DFT results

[SevenNet-0+D3(BJ) (machine-learned potential)] Al2 S2 Se2 Zn1 (Cmm2): shear modulus (Hill average) = 24.70 GPa, Young's modulus (Hill average) = 63.71 GPa, Poisson's ratio (Hill average) = 0.290, longitudinal speed of sound in a polycrystal = 4.742 km/s, transverse speed of sound in a polycrystal = 2.580 km/s, elastic Debye temperature = 306.6 K
[SevenNet-l3i5 (machine-learned potential)] Hf1 N4 Sn1 Sr2 (C2/m): shear modulus (Hill average) = 78.78 GPa, Young's modulus (Hill average) = 198.4 GPa
[r²SCAN+rVV10] As1 Bi5 Se3 Te3 (P3m1): shear modulus (Hill average) = 21.93 GPa, Young's modulus (Hill average) = 54.79 GPa, elastic constant C11 = 84.64 GPa, elastic constant C12 = 24.03 GPa, elastic constant C13 = 23.98 GPa, elastic constant C33 = 38.49 GPa
[SevenNet-l3i5 (machine-learned potential)] In4Al2N3As3 (Cm): shear modulus (Hill average) = 21.12 GPa, Young's modulus (Hill average) = 57.20 GPa
[DFT-PBE] Al1 As1 In1 Sb1 (P3m1) (remark: doubtful): shear modulus (Hill average) = 24.25 GPa, Young's modulus (Hill average) = 62.38 GPa, elastic constant C11 = 83.02 GPa, elastic constant C12 = 37.75 GPa, elastic constant C13 = 23.64 GPa, elastic constant C33 = 102.1 GPa
[DFT-PBEsol] GdOBr (P4/nmm): shear modulus (Hill average) = 24.37 GPa, Young's modulus (Hill average) = 58.09 GPa, elastic constant C11 = 138.2 GPa, elastic constant C12 = 34.78 GPa, elastic constant C13 = 16.29 GPa, elastic constant C33 = 15.43 GPa
[DFT-PBEsol] Co3 Ir1 Si4 (R3): shear modulus (Hill average) = 106.6 GPa, Young's modulus (Hill average) = 279.6 GPa, elastic constant C11 = 381.9 GPa, elastic constant C12 = 174.4 GPa, elastic constant C13 = 172.3 GPa, elastic constant C33 = 424.7 GPa
[PBE+D3(BJ)] Pt1 S2 Se2 Zr1 (Pm): shear modulus (Hill average) = 25.24 GPa, Young's modulus (Hill average) = 63.28 GPa, Poisson's ratio (Hill average) = 0.254
[PET-MAD-S 1.6+D3(BJ) (machine-learned potential)] Sr2InTaN4 (C2/m): shear modulus (Hill average) = 97.90 GPa, Young's modulus (Hill average) = 244.3 GPa
[PET-OMat-S (machine-learned potential)] Co1 Cu1 Sn2 Ta2 (P3m1): shear modulus (Hill average) = 51.10 GPa, Young's modulus (Hill average) = 135.7 GPa, elastic constant C11 = 220.2 GPa, elastic constant C12 = 126.9 GPa, elastic constant C13 = 98.31 GPa, elastic constant C33 = 140.8 GPa
[MACE-MPA-0 (machine-learned potential)] Au2 Ga1 Li4 Pb1 (R3m): shear modulus (Hill average) = 20.54 GPa, Young's modulus (Hill average) = 54.02 GPa, elastic constant C11 = 96.50 GPa, elastic constant C12 = 32.36 GPa, elastic constant C13 = 27.13 GPa, elastic constant C33 = 75.10 GPa
[SevenNet-0 (machine-learned potential)] Al2 As1 Ga1 Sb2 (P3m1): shear modulus (Hill average) = 19.67 GPa, Young's modulus (Hill average) = 52.14 GPa, elastic constant C11 = 76.49 GPa, elastic constant C12 = 35.97 GPa, elastic constant C13 = 34.00 GPa, elastic constant C33 = 87.67 GPa